Simulation summary

Within r2SCAN+D3(BJ), GaAl4N5 (I-4) (remark: doubtful) is found to have a hole effective mass mh* harmonically averaged over directions of 0.643 m_e. hexagonal Mn₅Fe (P6̄2m) was studied in DFT-LDA, where its D(E) averaged from about 0.2 eV below to about 0.2 eV above EF equals 1.241 states/eV per atom.